Calculated properties

C interstitial at SiO2/4H-SiC interfaces on the two polar faces, 0.6 Å into the amorphous SiO2 from interface 2, the C face, (000-1), of 4H-SiC against SiO2, bonded to 1 C + 2 O at charge +2, bonded to 1 C + 1 H + 1 O + 1 Si at charge -2 / TASK (remark: one site in one model; one charge is only metastable; includes a wider rearrangement of the stack; the defect moves or rebonds away from this site; the same calculation in HSE06 missed its lab check) / trap energy E_T − E_V for the -1/-2 transition, with E_V of 4H-SiC: 3.45 eV